Task: estimate the r2SCAN+rVV10 result for a freestanding (-111)-oriented monoclinic ZrO2 (P21/c) thin film with a thickness of 6 cation layers (2×1 cell, bare, 2 Al and 1 V_O per 89 Å² cell with Al substituted for Zr, dopants in the outermost cation layer) (remark: this method missed its lab check).
Answer: segregation energy relative to the film center (negative = favorable) -1.002 eV per Al